First-principles data

CrN2Ta (space group P3m1)
functional: PBE
calculated band gap: 0.00 eV

F2MoO4Ti (space group Pmmm), P = 2 GPa
functional: PBE
remark: doubtful
density of states within about 0.2 eV of the Fermi level: 0.232 states/eV per atom

Ba2SnPbO6 (space group P4/mmm), at 10 GPa
functional: PBEsol
lattice constant a: 4.121 Å
lattice constant c: 8.251 Å
density: 8.254 g/cm³
mean distance to the nearest neighbour: 2.208 Å
shortest distance from Ba to its first shell of neighbours: 2.887 Å
longest distance from Ba to its first shell of neighbours: 2.945 Å

TaW2MoP4 (space group Cm), +0.8% biaxial strain in the (001) plane
functional: PET-OMAD-S (machine-learned potential)
energy relative to the unstrained cell: 2.467 meV/atom
mean in-plane stress, positive in tension: 3.424 GPa

HgSTe5Zn5 (space group P3m1)
functional: Stillinger-Weber (force field)
volume: 27.5 Å³ per atom

MgO7Zn6 (space group R3m), (0001) plane strained biaxially by +2%
functional: PBEsol
mean electron mass: 0.15 electron masses

In2GaAsSb2 (space group P3m1)
functional: r2SCAN+rVV10
volume: 30.4 Å³ per atom

Pt2SnTaTe8 (space group P2/m)
functional: vdW-DF-C09
energy of formation: -0.16 eV per atom

FeMnSn4 (space group I422)
functional: PBEsol
energy of formation: -0.06 eV per atom

SnGeO4 (space group P21/c), +1.5% biaxial strain in the (100) plane
functional: PBE
volume: 11.3 Å³ per atom

NbS4Ti (space group P-6m2)
functional: vdW-DF
density of states within about 0.2 eV of the Fermi level: 0.529 states/eV per atom

SiC (space group Cm)
functional: PBEsol
density of states within about 0.2 eV of the Fermi level: 0.141 states/eV per atom

MgZn2S3 (space group Cc)
functional: LDA
lattice constant a: 6.611 Å
lattice constant b: 11.49 Å
lattice constant c: 6.599 Å
density: 3.528 g/cm³
mean distance to the nearest neighbour: 2.317 Å
β of the conventional cell: 109.3 °

BrPTa, 2D sheet
functional: PBE
density of states within about 0.2 eV of the Fermi level: 0.904 states/eV per atom

ordered Ge0.75Si0.25 (space group P-3m1), +1.6% strain applied along the [0001] axis
functional: PBE
lattice constant a: 4.004 Å
lattice constant c: 13.39 Å
density: 4.396 g/cm³
mean distance to the nearest neighbour: 2.463 Å
shortest distance from Ge to its first shell of neighbours: 2.452 Å
longest distance from Ge to its first shell of neighbours: 2.522 Å

Hf5Nb3 (space group Pm)
functional: LDA
volume: 19.4 Å³ per atom

IrO2, sheet
functional: r²SCAN
density of states within about 0.2 eV of the Fermi level: 0.845 states/eV per atom

2H delafossite copper aluminum dioxide, (0001) plane strained biaxially by +1.2%
functional: PBE0
calculated smallest direct gap: 4.803 eV

magnesium germanium nitride (space group P3m1), (0001) plane strained biaxially by +0.5%
functional: PBE
volume: 12.4 Å³ per atom

AlGa3In2N6 (space group P31m)
functional: PBE
calculated band gap: 1.37 eV

GeBiSbSe4 (space group I-4m2)
functional: PET-OMat-S (machine-learned potential)
volume: 27.4 Å³ per atom

Cl6CuK2La (space group Fm-3m), P = 2 GPa
functional: PET-OMAD-S (machine-learned potential)
volume: 26.6 Å³ per atom

La3Pt3Sb4 (space group I-43d)
functional: PET-MAD-S 1.6 (machine-learned potential)
shear modulus (Hill average): 31.12 GPa
Young's modulus (Hill average): 81.15 GPa
elastic constant C11: 107.3 GPa
elastic constant C12: 49.67 GPa
elastic constant C44: 32.75 GPa
Poisson's ratio (Hill average): 0.304

gamma′-trinickel aluminide (space group Pm-3m)
functional: PBE
net moment: 0.19 μB per atom
experimental value: saturation moment per atom = 0.0575 μB (L12)